pristine Co(0001), surface Co atom (bonded to 9 Co, and to 2 C of the adsorbate; 0.2 Å above the adsorbate-free surface's top heavy atom) beside the adsorbed product of the step ZnEt2 → ZnEt* + Et*, surface coverage 1.19 nm⁻² | r2SCAN ΔSCF on r2SCAN+rVV10 geometries (remark: its lab check passed, but had no case like this; the product may have lower forms; about the mean of a spin-split line) | Co 2p3/2 binding energy shift relative to the substrate peak: -0.04 eV | Co 2p3/2 XPS shift due to initial-state effects, measured from the substrate's own peak: -0.14 eV | final-state component of the Co 2p3/2 CLS (referenced to the substrate line): 0.10 eV